formula & space group & case & theory & remark & E_vac − EF [eV] \\
\hline
VTiAs(100) & P4/nmm & 8.9 Å thick & DFT (PBEsol) & - & 4.0 \\
SrPtGe3 & I4mm & (100) surface, 9.0 Å film & r2SCAN+rVV10 & - & 4.1 \\
Al₂MnGe & - & slab model of the (001) surface, roughly 8 angstroms thick, using the ordered phase's crystallographic axes, outermost aluminum atoms replaced by thallium & r2SCAN meta-GGA & doubtful & 3.5 \\
Rh₂YB₂C(100) & I4/mmm & 3.7 Å thick & HSE06 hybrid DFT & - & 4.1 \\
Ti5Ta & P-62m & (10-10) surface, 4.3 Å film & r2SCAN meta-GGA & - & 3.3 \\
Sc6Sn2O & P-3m1 & (0001) surface, 20.4 Å film & OFR2 & - & 3.8 \\
BiGa₂In₆(100) & C2/m & 9.6 Å thick & DFT (PBEsol) & - & 3.9 \\
Pt₂CoFe(010) & Cm & 4.0 Å thick & vdW-DF-cx & - & 4.7 \\
TaTe₂ & R3m & atomically thin sheet, 2L & HSE06+D3(BJ) & - & 5.1 \\
W₂NbTa(110) & Fm3̄m & 4.5 Å thick & r2SCAN meta-GGA & - & 4.6 \\
Sc2SbSe & P-6m2 & (11-20) surface, 3.9 Å film & DFT-LDA & - & 4.5 \\
Zn₄Au₅Hf(110) & P4/mmm & 8.8 Å thick & HSE12 & - & 4.5 \\
ZnRuBaP & - & slab model of the (100) surface, roughly 8 angstroms thick, using the ordered phase's crystallographic axes, outermost ruthenium atoms replaced by iron & DFT (PBEsol) & - & 2.7 \\
InPd₂Ti(112̄0) & P6₃/mmc & 8.7 Å thick & HSE06 hybrid DFT & - & 4.1 \\
Ir₃Sc₂Y(110) & P4/mmm & 9.2 Å thick & DFT-LDA & - & 3.7 \\
Ti4SnTe8 & F-43m & (001) surface, 16.9 Å film & DFT-LDA & - & 4.9 \\